Calculated properties

Within the free ion's multiplets, half-Heusler GdPdBi is found to have an effective magnetic moment of the free f ion at 300 K of 7.9 μB.

potassium thulium sulfide (KTmS2) (R-3m) was studied in the free ion's multiplets, where its effective magnetic moment of the free f ion at 300 K equals 7.6 μB.

samarium aluminate perovskite was studied in the free ion's multiplets, where its effective magnetic moment of the free f ion at 300 K equals 1.6 μB.